crystal & space group & system & method & remark & result \\
\hline
MnS$_{5}$F & P1, no. 1 & - & rVV10 & - & ΔH$_{f}$ -0.55 eV atom⁻¹ \\
SnP$_{2}$O$_{6}$F$_{2}$ & P-3, no. 147 & free-standing 2D crystal, 1 layer & DFT-LDA & - & VBM depth below vacuum 8.88 eV \\
Ta7V6 & R-3m & (10-11) surface, 8.6 Å film & DFT (PBEsol) & - & surface energy per unit area 2.88 J m-2 \\
Sc4CoPd2Zn & R-3m & neutral Co vacancy, 32-atom cell, from the pure elements & SevenNet-0 (machine-learned potential) & - & E$_{form}$ 0.78 eV \\
Ni$_{3}$Rb$_{2}$S$_{4}$ & Fmmm, no. 69 & (110) facet, 7.5 Å film & DFT (PBEsol) & doubtful & surface energy per unit area 0.85 J m-2 \\
Zn$_{2}$HgS$_{2}$Se & R3m, no. 160 & (11-20) facet, 5.9 Å film & DFT (PBEsol) & - & E$_{vac}$ − E$_{CBM}$ 4.09 eV \\
Ag$_{6}$Ti$_{2}$ZrHf$_{3}$ & Cmm2, no. 35 & - & DFT (r2SCAN) & - & V/N 18.6 A^3/atom \\
SnZr$_{2}$ & Pnma, no. 62 & (001) facet, 18.2 Å film & hybrid DFT (HSE06) & - & computed electronic band gap 0.00 eV \\
Ag$_{2}$PO$_{4}$ & Fddd, no. 70 & - & DFT (PBEsol) & - & ΔH$_{f}$ -1.21 eV atom⁻¹ \\
Rh5Al & P4/mmm & - & DFT (PBEsol) & - & DOS within ~0.2 eV of E$_{F}$ 1.101 states/eV per atom \\
HfPo & P6$_{3}$/mmc, no. 194 & - & DFT (r2SCAN) & - & DOS within ~0.4 eV of E$_{F}$ 0.390 states/eV per atom \\
Fe$_{3}$RuTa$_{2}$ & P6$_{3}$/mmc, no. 194 & neutral Ta$_{\mathrm{Ru}}$, 36-atom cell & DFT (r2SCAN) & - & mean outward NN displacement Δr around the defect 0.028 Å; maximum displacement of a host atom from its unrelaxed position 0.042 Å \\